Computed values

Formula, System, Theory, Remark, "Standard deviation of the full EPR spectrum due to In, Ga and H hyperfine splittings [mT]", "Overall ESR hyperfine broadening from In, Ga and H nuclei (standard deviation σ, single dominant nucleus excluded) [mT]", Spin participation ratio (as a fraction of a cell of about 170 atoms)
low-density non-crystalline InGaZnO4 (mass density 4.75 g/cm³), "O vacancy holding one H (charge 0; as H on metal; the missing O was bonded to 1 Ga and 2 Zn; nearest metals Ga at 1.7 Å, Zn at 2.8 Å, Zn at 2.8 Å, In at 3.0 Å and In at 3.6 Å)", HSE06 on r2SCAN geometries, not checked against measurements; a learned potential made the glass; this form is never the stable one in HSE06, 722.1, 3.7, 0.016